First-principles data

Q: What does r2SCAN give for Mg at a substitutional site in Si (charge +1, Td symmetry, atom: the defect's Mg, with 4 Si as neighbours)?
A: The on-site force constant (stiffest axis, with all other atoms held) is 5.53 eV/Å², the on-site force constant (middle axis, with all other atoms held) is 5.50 eV/Å² and the on-site force constant (softest axis, with all other atoms held) is 4.95 eV/Å².

Task: estimate the r2SCAN result for N on O's site next to interstitial H in monoclinic HfO2 (P21/c) (charge 0, at a 3-fold site of O, C1 symmetry, atom: the defect's N, with 1 H, 3 Hf and 2 O as neighbours).
Answer: on-site force constant (stiffest axis, with all other atoms held) 42.1 eV/Å², on-site force constant (middle axis, with all other atoms held) 28.0 eV/Å² and on-site force constant (softest axis, with all other atoms held) 15.2 eV/Å²

Q: What does r2SCAN give for a H interstitial adjacent to a Si-on-Hf antisite in zircon-type HfSiO4 (charge +1, C1 symmetry, atom: the defect's H, with 1 O as neighbours)?
A: The on-site force constant (stiffest axis, with all other atoms held) is 34.1 eV/Å², the on-site force constant (middle axis, with all other atoms held) is 5.17 eV/Å², the on-site force constant (softest axis, with all other atoms held) is 1.72 eV/Å² and the harmonic zero-point energy with H less that with D is 86 meV.

Task: estimate the r2SCAN result for a substitutional O impurity at the N site adjacent to a substitutional C impurity at the Si site in beta-Si3N4 (No. 176) (charge -1, C1 symmetry, atom: the defect's C, with 3 N and 1 Si as neighbours).
Answer: on-site force constant (stiffest axis, with all other atoms held) 31.0 eV/Å², on-site force constant (middle axis, with all other atoms held) 22.5 eV/Å² and on-site force constant (softest axis, with all other atoms held) 20.6 eV/Å²